DFT results

formula & system & method & remark & result \\
\hline
clean InN (10-10) facet & neutral Si atom on In's site, A = 1.61 nm² per surface cell & r2SCAN+rVV10 & - & average bond length between Si in the outermost atomic layer and its host neighbors 1.70 Å; mean distance from Si in the second atomic layer to its bonded host neighbours 1.78 Å; mean Si–host bond length d_avg at a site in the third atomic layer 1.80 Å; mean length of the Si atom's bonds to the host (in the fourth atomic layer) 1.80 Å; average Si–host bond length for Si in the sixth atomic layer 1.80 Å \\
clean GaAs(001)-β2(2×4) & neutral Si atom on Ga's site, A = 2.55 nm² per surface cell & r2SCAN+rVV10 & the reference has a trapped carrier, so it depends on that one's depth & mean length of the Si atom's bonds to the host (in the second atomic layer (a fourfold site)) 2.41 Å; mean length of the Si atom's bonds to the host (in the second atomic layer (a threefold site)) 2.37 Å; average Si–host bond length for Si in the sixth atomic layer 2.38 Å \\
H-covered GaN(0001) with a 2×2 N-adatom reconstruction & neutral Si atom on Ga's site, A = 1.05 nm² per surface cell & r2SCAN+rVV10 & the polar slab has an unscreened field & mean length of the Si atom's bonds to the host (in the top atomic layer (a covered site)) 1.75 Å; mean length of the Si atom's bonds to the host (in the top atomic layer (a site that bears an adatom)) 1.81 Å; mean Si–host bond length d_avg at a site in the third atomic layer 1.77 Å; mean length of the Si atom's bonds to the host (in the fifth atomic layer) 1.77 Å \\